Formula & Symmetry & measured & Functional & Calculated bandgap [eV] \\
\hline
cubic La2CdTe4 & Fd-3m, cubic & - & hybrid DFT (HSE06) & 0.72 \\
Cd5SeS4 & R3m & - & hybrid DFT (HSE06) & 1.71 \\
NbO(PO4) & P212121 & - & hybrid DFT (HSE06) & 4.29 \\
orthorhombic Ga3SbO6F2 & Cmmm, orthorhombic & - & optB86b-vdW & 1.64 \\
Ga7TcSi7O24(PO4) & P1 & - & hybrid DFT (HSE06) & 1.81 \\
orthorhombic MgZn2Be3S6 & Pna2_1, orthorhombic & - & hybrid DFT (HSE06) & 4.77 \\
monoclinic YTa3O9 & P2_1/m, monoclinic & - & DFT (r2SCAN) & 3.91 \\
rhombohedral AgBiS2 & R-3m, rhombohedral & AgBiS2 (cubic distorted rocksalt, Fm-3m): optical gap = 0.9 eV (bulk) & r²SCAN+rVV10 & 0.00 \\